First-principles data

Crystal  Case  Method  Remark  Result
0.50 ML O/W(110) in the (2×1) phase (3-fold hollow sites)  reaction MoCl5 → MoCl4* + Cl* at a full inhibitor layer of butanethiol (bound by BuSH → C4H9S* + ½ H2; 5.3 per nm²), less one molecule per cell,, 1.70 nm² cell, gas at 10 Pa  transition-state theory on rev-vdW-DF2//r2SCAN+rVV10  not checked against measurements; an unconfirmed saddle; each molecule is taken to wait as the bound ion; the adsorbed precursor is ionized, so this holds only at about one per cell; the reference layer relaxed to a lower form; with estimated vibrations  log10 of the rate constant of the reaction from the adsorbed state in s⁻¹ (400 °C) 5.9
amorphous HfO2 surface bearing 6.7 OH groups per nm²  reaction O-[C3H9Si]* + HfCpCl3 → O-Hf(C5H5)Cl2* + [C3H9Si]Cl (HfCpCl3 = trichloro(cyclopentadienyl)hafnium) at a full inhibitor layer of (dimethylamino)trimethylsilane (bound by SiMe3(NMe2) + H* → SiC3H9* + C2H7N; 2.5 per nm²), 1.19 nm² cell, gas at 10 Pa  transition-state theory on rev-vdW-DF2//r2SCAN+rVV10  not checked against measurements; one patch of a glass that a learned potential made; with estimated vibrations  log10 of the rate constant of the reaction from the adsorbed state in s⁻¹ (250 °C) -11.7
bare Ru(0001)  reaction [C12H28NSi]* + Ru(EtCp)2 → EtCp* + [C12H28NSi]Ru(EtCp)* (Ru(EtCp)2 = bis(ethylcyclopentadienyl)ruthenium) at a full inhibitor layer of (dimethylamino)dimethyl(octyl)silane (bound by SiMe2(nOct)(NMe2) → SiC12H28N* + ½ H2; 1.9 per nm²), 1.57 nm² cell, gas at 10 Pa  transition-state theory on rev-vdW-DF2//r2SCAN+rVV10  not checked against measurements; from a constrained structure, not a true saddle; with estimated vibrations  log10 of the rate constant of the reaction from the adsorbed state in s⁻¹ (250 °C) -29.3
wurtzite ZnO(0001) surface hydroxylated with 5.6 OH/nm² at bridging sites  reaction HfCp(NMe2)3 → Hf(C5H5)(NMe2)2* + NMe2* (HfCp(NMe2)3 = (cyclopentadienyl)tris(dimethylamido)hafnium), 1.08 nm² cell, gas at 10 Pa  transition-state theory on rev-vdW-DF2//r2SCAN+rVV10  this method missed its lab check on sticking probabilities; a lower, reacted state exists; includes a rearrangement of the surface; the adsorbed molecule has a nearly broken bond; the polar slab has an unscreened field; the saddle may be that of another motion; with estimated vibrations  log10 of the rate constant of the reaction from the adsorbed state in s⁻¹ (250 °C) 5.9
amorphous SiO2 surface bearing 4.1 OH groups per nm²  reaction O-H* + Ru(EtCp)2 → O-Ru(EtCp)* + EtCpH (Ru(EtCp)2 = bis(ethylcyclopentadienyl)ruthenium) at a full inhibitor layer of phenylphosphonic acid (bound by PhPO3H2 + OH* → PC6H6O3* + H2O; 3.4 per nm²), 1.45 nm² cell, gas at 10 Pa  transition-state theory on HSE06-D3(BJ)//r2SCAN+rVV10  not checked against measurements; a structure isn't fully relaxed; from a constrained structure, not a true saddle; one patch of a glass that a learned potential made; the slab has a lower form; with estimated vibrations  log10 of the rate constant of the reaction from the adsorbed state in s⁻¹ (250 °C) -88.4
amorphous Si3N4 with surface densities of 4.3 NH2 and 4.3 NH per nm²  reaction N-H* + HfCp(NMe2)3 → N-Hf(C5H5)(NMe2)2* + HNMe2 (HfCp(NMe2)3 = (cyclopentadienyl)tris(dimethylamido)hafnium) at a full inhibitor layer of octylphosphonic acid (bound by OctPO3H2 + NH2* → PC8H18O3* + NH3; 4.3 per nm²), less one molecule per cell,, 1.16 nm² cell, gas at 10 Pa  transition-state theory on ωB97M-V//r2SCAN+rVV10  not checked against measurements; from a constrained structure, not a true saddle; its edge-sharing tetrahedra may be unusually reactive; one patch of a glass that a learned potential made; the reference layer relaxed to a lower form; the slab has a lower form; with estimated vibrations  log10 of the rate constant of the reaction from the adsorbed state in s⁻¹ (250 °C) -47.0
bare TiN(100) slab  reaction Ru(tmm)(CO)3 → Ru(tmm)(CO)2* + CO* (Ru(tmm)(CO)3 = tricarbonyl(trimethylenemethane)ruthenium) at a full inhibitor layer of 1,2-ethanedithiol (bound by ethanedithiol → C2H5S2* + ½ H2; 3.4 per nm²), less one molecule per cell,, 1.78 nm² cell, gas at 10 Pa  transition-state theory on rev-vdW-DF2//r2SCAN+rVV10  not checked against measurements; from a constrained structure, not a true saddle; its electronic state is in doubt; the reference layer relaxed to a lower form; the top may be a constrained point on the way into the layer; with estimated vibrations  log10 of the rate constant of the reaction from the adsorbed state in s⁻¹ (250 °C) 0.3
wurtzite CoO(0001) with 5.7 bridging OH per nm² (a model of cobalt's native oxide)  reaction O-H* + RuCpEt(CO)2 → O-Ru(C5H5)(CO)2* + C2H6 (RuCpEt(CO)2 = dicarbonyl(cyclopentadienyl)(ethyl)ruthenium), 1.40 nm² cell, gas at 10 Pa  transition-state theory on HSE06-D3(BJ)//r2SCAN+rVV10  r2SCAN+rVV10 missed its lab check on sticking probabilities; with estimated vibrations  log10 of the rate constant of the reaction from the adsorbed state in s⁻¹ (250 °C) -4.3
pristine Cu(111)  reaction HfCp2Me2 → Hf(C5H5)2Me* + Me* (HfCp2Me2 = bis(cyclopentadienyl)dimethylhafnium), 0.88 nm² cell, gas at 10 Pa  transition-state theory on rev-vdW-DF2//r2SCAN+rVV10  this method missed its lab check on sticking probabilities; an approximate top, which may be no true saddle; an unconfirmed saddle; with estimated vibrations  log10 of the rate constant of the reaction from the adsorbed state in s⁻¹ (250 °C) 4.7
pristine Co(0001)  reaction Ru(tmm)(CO)3 → Ru(tmm)(CO)2* + CO* (Ru(tmm)(CO)3 = tricarbonyl(trimethylenemethane)ruthenium) at a full inhibitor layer of 3-hexyne (bound by hexyne → C6H9* + ½ H2; 3.4 per nm²), 1.47 nm² cell, gas at 10 Pa  transition-state theory on rev-vdW-DF2//r2SCAN+rVV10  not checked against measurements; from a constrained structure, not a true saddle; the top is only an upper limit; the top may be a constrained point on the way into the layer; with estimated vibrations  log10 of the rate constant of the reaction from the adsorbed state in s⁻¹ (250 °C) -10.6
amorphous MoO3 slab with a surface OH density of 4.1 per nm², modeling the native oxide on molybdenum  reaction Ru(tmm)(CO)3 → Ru(tmm)(CO)2* + CO (Ru(tmm)(CO)3 = tricarbonyl(trimethylenemethane)ruthenium) at a full inhibitor layer of ethanol (bound by EtOH + OH* → C2H5O* + H2O; 3.4 per nm²), 1.46 nm² cell, gas at 10 Pa  transition-state theory on rev-vdW-DF2//r2SCAN+rVV10  not checked against measurements; from a constrained structure, not a true saddle; one patch of a glass that a learned potential made; with estimated vibrations  log10 of the rate constant of the reaction from the adsorbed state in s⁻¹ (250 °C) -3.1
Cu2O(100) with bridging OH at an areal density of 5.6/nm², standing in for copper's native oxide  reaction [C2H5O]* + HfCl4 → Cl* + [C2H5O]HfCl3 at a full inhibitor layer of ethanol (bound by EtOH + OH* → C2H5O* + H2O; 5.6 per nm²), less one molecule per cell,, 1.43 nm² cell, gas at 10 Pa  transition-state theory on optB88-vdW//r2SCAN+rVV10  not checked against measurements; from a constrained structure, not a true saddle; the top may be a constrained point on the way into the layer; with estimated vibrations  log10 of the rate constant of the reaction from the adsorbed state in s⁻¹ (250 °C) 4.5
hydroxylated hexagonal La2O3(0001), with 10.0 OH per nm²  reaction O-H* + MoCl5 → O-MoCl4* + HCl at a full inhibitor layer of butanethiol (bound by BuSH + OH* → C4H9S* + H2O; 5.8 per nm²), 1.20 nm² cell, gas at 10 Pa  transition-state theory on optB88-vdW//r2SCAN+rVV10  not checked against measurements; from a constrained structure, not a true saddle; the slab has a lower form; the surface has many forms, and lower ones may exist; with estimated vibrations  log10 of the rate constant of the reaction from the adsorbed state in s⁻¹ (400 °C) -25.0
amorphous Al2O3 with 7.2 OH per nm²  reaction O-H* + HfCl4 → O-HfCl3* + HCl at a full inhibitor layer of bis(dimethylamino)dimethylsilane (bound by SiMe2(NMe2)2 + H* → SiC4H12N* + C2H7N; 1.8 per nm²), 1.11 nm² cell, gas at 10 Pa  transition-state theory on rev-vdW-DF2//r2SCAN+rVV10  not checked against measurements; a lower path may exist; from a constrained structure, not a true saddle; one patch of a glass that a learned potential made; the slab has a lower form; the top may be a constrained point on the way into the layer; with estimated vibrations  log10 of the rate constant of the reaction from the adsorbed state in s⁻¹ (250 °C) 4.0
AlN(0001), with NH2 on three in four of the top Al atoms and NH3 on the rest, carrying the product of N-H* + MoO2(acac)2 → N-MoO(OH)(acac)2*  reaction MoO(OH)(acac)2* + H2 → (MoO(OH)(acac)2·H2)* (with its H-H bond parted), 1.00 nm² cell, gas at 10 Pa  transition-state theory on HSE06-D3(BJ)//r2SCAN+rVV10  not checked against measurements; its electronic state is in doubt; the path was followed in a higher electronic state; the polar slab has an unscreened field; the precursor's own reaction is doubtful; the reference surface relaxed to a lower form; with estimated vibrations  log10 of the rate constant of the reaction from the adsorbed state in s⁻¹ (250 °C) -3.3
NH2/OH/NH-terminated amorphous Si2N2O (1.7, 3.4 and 3.4 groups/nm², respectively)  reaction O-H* + Ru(EtCp)2 → O-Ru(EtCp)* + EtCpH (Ru(EtCp)2 = bis(ethylcyclopentadienyl)ruthenium) at a full inhibitor layer of (dimethylamino)trimethylsilane (bound by SiMe3(NMe2) + H* → SiC3H9* + C2H7N; 2.5 per nm²), 1.18 nm² cell, gas at 10 Pa  transition-state theory on optB88-vdW//r2SCAN+rVV10  not checked against measurements; from a constrained structure, not a true saddle; its edge-sharing tetrahedra may be unusually reactive; one patch of a glass that a learned potential made; the slab has a lower form; with estimated vibrations  log10 of the rate constant of the reaction from the adsorbed state in s⁻¹ (250 °C) -33.8